Computed values

SevenNet-0 (machine-learned potential) gives AuAsTe2 [P3m1] (remark: doubtful: it relaxed to a cell whose proportions differ from the given one's by over 8%; without LO-TO splitting) a maximum zone-center phonon frequency (no LO-TO splitting) of 139 cm^-1.